CsBi2Br7 (P-1); r2SCAN+rVV10; volume: 35.8 Å³ per atom
KPuO2(AsO4) (P-1); r2SCAN meta-GGA; volume: 17.8 Å³ per atom